Computed values

amorphous Ga-Zn oxide (Ga:Zn = 1:1), H on metal at interstitial H (charge -1)
functional: DFT (r2SCAN)
remark: such values missed their lab check, which had only other elements; a learned potential made the glass; some sites include a lasting rearrangement of the glass; most sites probably have a lower form
²H quadrupole coupling e²qQ/h (C_Q), average magnitude over 8 sites: 0.057 MHz
smallest absolute ²H quadrupole coupling constant C_Q among 8 sites: 0.034 MHz
²H nuclear quadrupole coupling constant C_Q (absolute value, maximum over 8 sites): 0.079 MHz
standard deviation (1σ) of the magnitude of the ²H quadrupolar coupling constant C_Q over 8 sites: 0.016 MHz

amorphous In-Ga-Zn oxide (In:Ga:Zn = 3:1:2), hydroxyl's H at an O vacancy holding two H (charge +2)
functional: DFT (r2SCAN)
remark: such values missed their lab check, which had only other elements; a learned potential made the glass; some sites include a lasting rearrangement of the glass
²H quadrupole coupling e²qQ/h (C_Q), average magnitude over 5 sites: 0.226 MHz
smallest absolute ²H quadrupole coupling constant C_Q among 5 sites: 0.140 MHz
²H nuclear quadrupole coupling constant C_Q (absolute value, maximum over 5 sites): 0.303 MHz
standard deviation (1σ) of the magnitude of the ²H quadrupolar coupling constant C_Q over 5 sites: 0.066 MHz

amorphous In-Ga-Zn oxide (In:Ga:Zn = 3:2:1), H on metal at an O vacancy holding one H (charge +1)
functional: LAK on r2SCAN geometries
remark: such values missed their lab check, which had only other elements; a learned potential made the glass; some sites include a lasting rearrangement of the glass
²H quadrupole coupling e²qQ/h (C_Q), average magnitude over 6 sites: 0.050 MHz
smallest absolute ²H quadrupole coupling constant C_Q among 6 sites: 0.032 MHz
²H nuclear quadrupole coupling constant C_Q (absolute value, maximum over 6 sites): 0.072 MHz
standard deviation (1σ) of the magnitude of the ²H quadrupolar coupling constant C_Q over 6 sites: 0.018 MHz

amorphous In-Zn-O with In:Zn = 1:5, hydroxyl's H at interstitial H (charge +1)
functional: HSE06 on r2SCAN geometries
remark: such values missed their lab check, which had only other elements; a learned potential made the glass; most sites include a lasting rearrangement of the glass
²H quadrupole coupling e²qQ/h (C_Q), average magnitude over 8 sites: 0.260 MHz
smallest absolute ²H quadrupole coupling constant C_Q among 8 sites: 0.142 MHz
²H nuclear quadrupole coupling constant C_Q (absolute value, maximum over 8 sites): 0.304 MHz
standard deviation (1σ) of the magnitude of the ²H quadrupolar coupling constant C_Q over 8 sites: 0.055 MHz

amorphous In-Ga-Zn oxide (In:Ga:Zn = 1:1:2), H on metal at an O vacancy holding two H (charge +2)
functional: HSE06 on r2SCAN geometries
remark: such values missed their lab check, which had only other elements; a learned potential made the glass; some sites include a lasting rearrangement of the glass
²H quadrupole coupling e²qQ/h (C_Q), average magnitude over 5 sites: 0.049 MHz
smallest absolute ²H quadrupole coupling constant C_Q among 5 sites: 0.034 MHz
²H nuclear quadrupole coupling constant C_Q (absolute value, maximum over 5 sites): 0.066 MHz
standard deviation (1σ) of the magnitude of the ²H quadrupolar coupling constant C_Q over 5 sites: 0.012 MHz

low-density amorphous InGaZnO₄ (5.53 g/cm³), H on metal at an O vacancy holding one H (charge +1)
functional: DFT (r2SCAN)
remark: such values missed their lab check, which had only other elements; a learned potential made the glass; some sites aren't minima in HSE06; some sites include a lasting rearrangement of the glass
size of the quadrupole coupling C_Q of ²H (mean over the 6 sites where it's bonded to 1 In and 1 Ga): 0.060 MHz

amorphous In-Ga-Zn-O (In:Ga:Zn = 1:2:1), hydroxyl's H at interstitial H (charge -1; with two electrons trapped on metals)
functional: DFT (r2SCAN)
remark: such values missed their lab check, which had only other elements; a learned potential made the glass; some sites may ionize in a larger cell; most sites include a lasting rearrangement of the glass; most sites are probably less stable than at charge +1
²H quadrupole coupling e²qQ/h (C_Q), average magnitude over 16 sites: 0.241 MHz
smallest absolute ²H quadrupole coupling constant C_Q among 16 sites: 0.172 MHz
²H nuclear quadrupole coupling constant C_Q (absolute value, maximum over 16 sites): 0.302 MHz
standard deviation (1σ) of the magnitude of the ²H quadrupolar coupling constant C_Q over 16 sites: 0.051 MHz
average absolute value of C_Q(²H) across the 3 O–H sites whose O has 1 Ga and 1 Zn bonded neighbors: 0.249 MHz
average absolute value of C_Q(²H) across the 5 O–H sites whose O has 1 In and 1 Ga bonded neighbors: 0.219 MHz

amorphous In-Ga-Zn-O (In:Ga:Zn = 10:1:1), hydroxyl's H at interstitial H (charge +1)
functional: DFT (r2SCAN)
remark: such values missed their lab check, which had only other elements; a learned potential made the glass; some sites aren't minima in HSE06; some sites include a lasting rearrangement of the glass
size of the quadrupole coupling C_Q of ²H (mean over the 7 sites where its O is bonded to 3 In): 0.227 MHz

amorphous In-Ga-Zn-O (In:Ga:Zn = 2:1:2), hydroxyl's H at interstitial H (charge -1; with two electrons trapped on metals)
functional: DFT (r2SCAN)
remark: such values missed their lab check, which had only other elements; a learned potential made the glass; most sites may ionize in a larger cell; some sites aren't minima in HSE06; most sites include a lasting rearrangement of the glass; most sites are probably less stable than at charge +1
²H quadrupole coupling e²qQ/h (C_Q), average magnitude over 16 sites: 0.230 MHz
smallest absolute ²H quadrupole coupling constant C_Q among 16 sites: 0.160 MHz
²H nuclear quadrupole coupling constant C_Q (absolute value, maximum over 16 sites): 0.303 MHz
standard deviation (1σ) of the magnitude of the ²H quadrupolar coupling constant C_Q over 16 sites: 0.050 MHz
average absolute value of C_Q(²H) across the 3 O–H sites whose O has 2 In and 1 Zn bonded neighbors: 0.223 MHz
average absolute value of C_Q(²H) across the 3 O–H sites whose O has 1 In and 1 Zn bonded neighbors: 0.236 MHz

amorphous In-Ga-Zn oxide (In:Ga:Zn = 2:2:1), H on metal at interstitial H (charge -1)
functional: DFT (r2SCAN)
remark: such values missed their lab check, which had only other elements; a learned potential made the glass; some sites aren't minima in HSE06; some sites include a lasting rearrangement of the glass; most sites probably have a lower form
size of the quadrupole coupling C_Q of ²H (mean over the 4 sites where it's bonded to 1 In): 0.057 MHz
size of the quadrupole coupling C_Q of ²H (mean over the 8 sites where it's bonded to 2 In): 0.055 MHz
size of the quadrupole coupling C_Q of ²H (mean over the 4 sites where it's bonded to 1 In and 1 Ga): 0.056 MHz
size of the quadrupole coupling C_Q of ²H (mean over the 5 sites where it's bonded to 1 In and 1 Zn): 0.059 MHz

amorphous In-Ga-Zn-O (In:Ga:Zn = 1:3:2), hydroxyl's H at interstitial H (charge +1)
functional: HSE06 on r2SCAN geometries
remark: such values missed their lab check, which had only other elements; a learned potential made the glass
average absolute value of C_Q(²H) across the 3 O–H sites whose O has 1 In and 2 Zn bonded neighbors: 0.256 MHz

amorphous Ga-Zn-O with Ga:Zn = 2:1, hydroxyl's H at interstitial H (charge +1)
functional: DFT (r2SCAN)
remark: such values missed their lab check, which had only other elements; a learned potential made the glass; some sites include a lasting rearrangement of the glass
²H quadrupole coupling e²qQ/h (C_Q), average magnitude over 6 sites: 0.187 MHz
smallest absolute ²H quadrupole coupling constant C_Q among 6 sites: 0.108 MHz
²H nuclear quadrupole coupling constant C_Q (absolute value, maximum over 6 sites): 0.241 MHz
standard deviation (1σ) of the magnitude of the ²H quadrupolar coupling constant C_Q over 6 sites: 0.049 MHz

amorphous In-Zn-O with In:Zn = 1:2, H on metal at an O vacancy holding one H (charge -1; with two electrons trapped on metals)
functional: DFT (r2SCAN)
remark: such values missed their lab check, which had only other elements; a learned potential made the glass; most sites may ionize in a larger cell; most sites are probably less stable than at charge +1
²H quadrupole coupling e²qQ/h (C_Q), average magnitude over 4 sites: 0.048 MHz
smallest absolute ²H quadrupole coupling constant C_Q among 4 sites: 0.037 MHz
²H nuclear quadrupole coupling constant C_Q (absolute value, maximum over 4 sites): 0.060 MHz
standard deviation (1σ) of the magnitude of the ²H quadrupolar coupling constant C_Q over 4 sites: 0.012 MHz

amorphous In-Zn-O with In:Zn = 1:1, hydroxyl's H at interstitial H (charge +1)
functional: HSE06 on r2SCAN geometries
remark: such values missed their lab check, which had only other elements; a learned potential made the glass; some sites aren't minima in HSE06; most sites include a lasting rearrangement of the glass
²H quadrupole coupling e²qQ/h (C_Q), average magnitude over 15 sites: 0.210 MHz
smallest absolute ²H quadrupole coupling constant C_Q among 15 sites: 0.086 MHz
²H nuclear quadrupole coupling constant C_Q (absolute value, maximum over 15 sites): 0.297 MHz
standard deviation (1σ) of the magnitude of the ²H quadrupolar coupling constant C_Q over 15 sites: 0.071 MHz
average absolute value of C_Q(²H) across the 5 O–H sites whose O has 2 In and 1 Zn bonded neighbors: 0.186 MHz
size of the quadrupole coupling C_Q of ²H (mean over the 4 sites where its O is bonded to 3 In): 0.220 MHz

am-Ga₂O₃, H on metal at an O vacancy holding two H (charge 0)
functional: DFT (r2SCAN)
remark: such values missed their lab check, which had only other elements; a learned potential made the glass
²H quadrupole coupling e²qQ/h (C_Q), average magnitude over 8 sites: 0.078 MHz
smallest absolute ²H quadrupole coupling constant C_Q among 8 sites: 0.050 MHz
²H nuclear quadrupole coupling constant C_Q (absolute value, maximum over 8 sites): 0.106 MHz
standard deviation (1σ) of the magnitude of the ²H quadrupolar coupling constant C_Q over 8 sites: 0.018 MHz

amorphous In-Ga-Zn-O (In:Ga:Zn = 2:1:1), H on metal at interstitial H (charge -1)
functional: DFT (r2SCAN)
remark: such values missed their lab check, which had only other elements; a learned potential made the glass; some sites include a lasting rearrangement of the glass; most sites probably have a lower form
²H quadrupole coupling e²qQ/h (C_Q), average magnitude over 27 sites: 0.059 MHz
smallest absolute ²H quadrupole coupling constant C_Q among 27 sites: 0.030 MHz
²H nuclear quadrupole coupling constant C_Q (absolute value, maximum over 27 sites): 0.083 MHz
standard deviation (1σ) of the magnitude of the ²H quadrupolar coupling constant C_Q over 27 sites: 0.016 MHz
size of the quadrupole coupling C_Q of ²H (mean over the 3 sites where it's bonded to 1 In): 0.056 MHz
size of the quadrupole coupling C_Q of ²H (mean over the 5 sites where it's bonded to 2 In): 0.061 MHz